Calculated properties

Calculations on a free-standing 1.86 nm diameter [100] nanowire of TaAs [I41md] (54 atoms per repeat, as Ta27As27) with r2SCAN (remark: partly reconstructed from the ideal cut; magnetic here, unlike the bulk, perhaps spuriously) yield an electronic density of states at the Fermi energy, N(E<sub>F</sub>) of 0.356 states/(eV atom).
Calculations on randomly placed Cl atoms on Mo sites in Mo [Im-3m] (12.0 per 100 lattice sites) with r2SCAN on PBEsol geometries (remark: many defects may have changed form on relaxing) yield an electronic density of states at the Fermi energy, N(E<sub>F</sub>) of 0.61 states/(eV atom).
With RPBE on rescaled r2SCAN geometries, we obtain for a suspended (110)-oriented film, 0.64 nm in thickness, of hafnium nitride [Fm-3m] (4-layer slab) (remark: functionals differ widely on its moments; another spin state competes) an electronic density of states at the Fermi energy, N(E<sub>F</sub>) of 0.380 states/(eV atom).
With LDA on PBEsol geometries, we obtain for Nb randomly substituted for Al in nickel monoaluminide [Pm-3m] (defect site fraction 6.1/100 overall, 12% on Al sites, spin-polarized with FM initial guess) an electronic density of states at the Fermi energy, N(E<sub>F</sub>) of 0.50 states/(eV atom).
With r2SCAN on PBEsol geometries, we obtain for Ni randomly substituted for Al in scandium trialuminide [Pm-3m] (concentration 16% on the aluminum sublattice, 12.0 per 100 sites overall) an electronic density of states at the Fermi energy, N(E<sub>F</sub>) of 0.43 states/(eV atom).